DFT results

At the DFT-r2SCAN level, rhombohedral AlSn2TaO6 [R3] (temperature: 300, carriers: holes, doping: 19) shows a high-frequency dielectric constant used as input to AMSET of 4.6.

At the perturbation theory (r2SCAN) level, trigonal KSnGeH [P3m1] (temperature: 300, bands: hse06, carriers: electrons, doping: 19) shows a high-frequency dielectric constant used as input to AMSET of 10.0.

At the perturbation theory (r2SCAN) level, zinc-blende CdTe (temperature: 300, bands: hse06, carriers: electrons, doping: 19) shows a high-frequency dielectric constant used as input to AMSET of 7.5.

At the DFT-r2SCAN level, trigonal Li2HfN2 [P-3m1] (temperature: 300, carriers: holes, doping: 19) shows a high-frequency dielectric constant used as input to AMSET of 6.4, a total (electronic + ionic) dielectric constant passed to AMSET of 32.4, an effective polar phonon frequency in energy units of 72 meV and a P-wave modulus (AMSET input) of 317 GPa.

At the perturbation theory (r2SCAN) level, sulvanite-type Cu3TaSe4 (temperature: 300, bands: hse06, carriers: electrons, doping: 19) shows a high-frequency dielectric constant used as input to AMSET of 6.6.

According to perturbation theory (r2SCAN), zinc-blende ZnS [F-43m] (temperature: 300, bands: hse06, carriers: holes, doping: 19) has a high-frequency dielectric constant used as input to AMSET of 5.4.

At the perturbation theory (r2SCAN) level, rock-salt BaTe [Fm-3m] (temperature: 300, bands: hse06, carriers: electrons, doping: 19) shows a high-frequency dielectric constant used as input to AMSET of 5.4.

According to perturbation theory (r2SCAN), BeICl [P42/nmc] (temperature: 300, bands: hse06, carriers: holes, doping: 19) has a high-frequency dielectric constant used as input to AMSET of 3.4.